Task: estimate the rev-vdW-DF2 result for a single Sb-for-Si substitution 5.0 Å under the mixed Si–Ti termination of TiSi(210) (axes b < c < a) (remark: this method missed its lab check on pure metals).
Answer: substitution energy E_sub with SbH₃ gas minus 3/2 H₂ as the Sb reservoir and solid Si as the Si reservoir 0.37 eV

Task: estimate the r2SCAN+rVV10 on rescaled rev-vdW-DF2 geometries result for substitutional Br on one Al site 5.7 Å below the Al-terminated NiAl(100) surface (remark: the same calculation in rev-vdW-DF2 missed its lab check on pure metals; the clean slab may be magnetic).
Answer: incorporation energy of Br in place of Al (Br supplied by gaseous HBr minus ½ H₂, displaced atom going to crystalline Al) 5.10 eV

Task: estimate the BEEF-vdW on rescaled rev-vdW-DF2 geometries result for one Zr atom filling a single Si vacancy 3.3 Å beneath the Ni/Si-terminated (010) facet of NiSi (axes chosen so that b < a < c) (remark: the same calculation in rev-vdW-DF2 missed its lab check on pure metals; metastable, as a structure with a displaced host atom lies lower).
Answer: ΔE_sub (Zr from Zr(s), Si to Si(s)) 0.34 eV and E_seg (vs. equivalent site 5.0 Å deep, negative when this site is preferred) -0.55 eV

Q: What does rev-vdW-DF2 give for H in place of one W atom 3.1 Å below the Si-terminated tetragonal WSi2(112) surface (H sits at the side of the vacancy, whose formation is included) (remark: this method missed its lab check on pure metals)?
A: The H-for-W substitution energy vs. ½ H₂(g) and bulk W is 2.77 eV and the E_seg (vs. equivalent site 5.1 Å deep, negative when this site is preferred) is -0.50 eV.

Task: estimate the RPBE on rescaled rev-vdW-DF2 geometries result for Hf_Si in the outermost plane of the mixed Si/Ti-terminated C54-TiSi₂(131) surface (lattice constants ordered a < b < c) (remark: the same calculation in rev-vdW-DF2 missed its lab check on pure metals).
Answer: ΔE_sub (Hf from Hf(s), Si to Si(s)) 1.17 eV and E_seg (vs. equivalent site 4.6 Å deep, negative when this site is preferred) -0.09 eV

Task: estimate the r2SCAN+rVV10 on rescaled rev-vdW-DF2 geometries result for a single Ta-for-Co substitution in the surface plane of CoSi₂(110) with mixed Co/Si termination (remark: the same calculation in rev-vdW-DF2 missed its lab check on pure metals).
Answer: incorporation energy of Ta in place of Co with respect to crystalline Ta and ferromagnetic crystalline Co 1.21 eV

Task: estimate the r2SCAN+rVV10 on rescaled rev-vdW-DF2 geometries result for N-terminated ε-TaN(101̄1) with one Ta atom 0.9 Å below the surface replaced by Rh (remark: the same calculation in rev-vdW-DF2 missed its lab check on pure metals; a host atom moved far off its site).
Answer: ΔE_sub (Rh from Rh(s), Ta to Ta(s)) 2.08 eV and E_seg (vs. equivalent site 3.3 Å deep, negative when this site is preferred) -1.19 eV

Q: What does r2SCAN+rVV10 on rescaled rev-vdW-DF2 geometries give for the Al_W defect 3.1 Å below the W(100) surface (remark: the same calculation in rev-vdW-DF2 missed its lab check on pure metals)?
A: The ΔE_sub (Al from Al(s), W to W(s)) is -0.02 eV and the E_seg (vs. equivalent site 4.6 Å deep, negative when this site is preferred) is -0.48 eV.

Task: estimate the rev-vdW-DF2 result for the Ir_Ru defect 0.7 Å below the Ru(101̄0) surface (remark: this method missed its lab check on pure metals).
Answer: ΔE_sub (Ir from Ir(s), Ru to Ru(s)) -0.30 eV and E_seg (vs. equivalent site 4.6 Å deep, negative when this site is preferred) -0.06 eV

Q: What does BEEF-vdW on rescaled rev-vdW-DF2 geometries give for substitutional Nb on one Si site 5.6 Å below the Si-terminated ZrSi₂(021) surface (c shortest, b longest axis, Nb relaxes away from the substitutional position) (remark: the same calculation in rev-vdW-DF2 missed its lab check on pure metals)?
A: The ΔE_sub (Nb from Nb(s), Si to Si(s)) is 1.64 eV.

Task: estimate the BEEF-vdW on rescaled rev-vdW-DF2 geometries result for substitutional Sc on one Si site 3.0 Å below the Si-terminated NiSi₂(111) surface (remark: the same calculation in rev-vdW-DF2 missed its lab check on pure metals).
Answer: ΔE_sub (Sc from Sc(s), Si to Si(s)) -0.87 eV and E_seg (vs. equivalent site 4.6 Å deep, negative when this site is preferred) -0.28 eV

Task: estimate the r2SCAN result for K substituting for Ti in amorphous TiN (site average) (remark: not checked against measurements; a learned potential made the glass).
Answer: substitution energy relative to bulk K and bulk Ti 4.07 eV